Simulation summary

Task: estimate the r2SCAN+rVV10 result for a substrate-free ZrO2 film 3 cation layers thick, cut parallel to the (111) plane of the monoclinic P21/c crystal (with 4 H2O taken up on each face per 49 Å² cell) (remark: not checked against measurements).
Answer: spacing between cation layers 1 and 2 (counted from the surface, mean of both faces) 2.846 Å

Task: estimate the r2SCAN+rVV10 result for a substrate-free HfO2 film with a thickness of 6 cation layers, cut parallel to the (001) plane of the polar Pca21 crystal (polar axis c, 1×2 cell, with 1 × (OH⁻ added on the positive face and H⁺ added on the negative face) per 52 Å² cell) (remark: not checked against measurements).
Answer: spacing between cation layers 1 and 2 (counted from the polarization's positive face) 2.475 Å, spacing between cation layers 2 and 3 (counted from the polarization's positive face) 2.566 Å, spacing between cation layers 3 and 4 (counted from the polarization's positive face) 2.531 Å, spacing between cation layers 4 and 5 (counted from the polarization's positive face) 2.595 Å and spacing between cation layers 5 and 6 (counted from the polarization's positive face) 2.532 Å

Task: estimate the r2SCAN+rVV10 result for a substrate-free Hf0.5Zr0.5O2 film with a thickness of 5 cation layers, cut parallel to the (111) plane of the polar Pca21 crystal (polar axis c, Hf and Zr in alternate planes, bare) (remark: not checked against measurements).
Answer: spacing between cation layers 1 and 2 (counted from the polarization's positive face) 2.950 Å, spacing between cation layers 2 and 3 (counted from the polarization's positive face) 2.963 Å, spacing between cation layers 3 and 4 (counted from the polarization's positive face) 2.960 Å and spacing between cation layers 4 and 5 (counted from the polarization's positive face) 2.950 Å